Calculations on CoNiCdGe (P4mm) with MACE-MPA-0 (machine-learned potential) yield a Voigt–Reuss–Hill shear modulus of 49.03 GPa, an isotropic Young's modulus in the Voigt–Reuss–Hill (VRH) scheme of 130.8 GPa, a C11 of 190.9 GPa, a C12 of 100.2 GPa, a C13 of 105.2 GPa and a C33 of 176.5 GPa. With HSE06@PBE, we obtain for a two-dimensional crystal of W₂Mo₂S₅Se₃ (Cm) (2-layer slab) (remark: doubtful) an electron affinity (EA) of 3.46 eV. Calculations on a sheet of WMoS4 (Pmma) (2 layers) with rev-vdW-DF2 yield an energy of cleavage of 0.49 J m-2. Calculations on a (111)-oriented Ag surface (slab thickness = 9.4 Å) with rev-vdW-DF2 (remark: doubtful: it includes the strain energy of another functional's geometry) yield a surface energy of 0.99 J m-2. Experiment gives Ag (Fm-3m) a mean surface energy of 1.12 J/m² (polycrystal).